Task: estimate the r²SCAN result for Ca₈Rh₃Pt₂ intermetallic in No. 65.
Answer: electric field gradient V_zz at Pt -9.62 ×10²¹ V/m² and Pt quadrupolar asymmetry parameter η_Q 0.14

Q: What does r2SCAN + spin-orbit coupling give for iron aluminum silicide (Fe₃Al₂Si) in No. 194?
A: The magneto-crystalline anisotropy energy density K_MCA is 0.85 MJ/m³ and the anisotropy energy E_ani is 0.13 meV per magnetic atom.

Task: estimate the HSE06 + spin-orbit coupling result for holes in TcO3F in P21/c (remark: The holes are so heavy that they may hop rather than move in bands, which the calculation assumes).
Answer: maximum PF/τ at 600 K 18 ×10¹⁰ W/(m K² s) and maximum PF/τ at 900 K 18 ×10¹⁰ W/(m K² s)

Task: estimate the r2SCAN + spin-orbit coupling result for holes in Cu2TiS3 in C2/m (remark: The undoped crystal's own electrons and holes change the coefficient by 10 μV/K or more up to 10¹⁹ per cm³ at 600 K and up to 10²⁰ at 900 K, and the second set's often at heavier doping and lower temperature too. Those values hang on the gap, and on giving electrons and holes the same relaxation time. r2SCAN usually makes a gap too narrow).
Answer: thermopower at 900 K for a doping level of 1e+18 cm⁻³ 25 μV/K